First-principles data

YTi2Ga2(100) [I4/mmm], slab thickness = 6.0 Å / HISS / net magnetic moment μ 0.79 Bohr magnetons per atom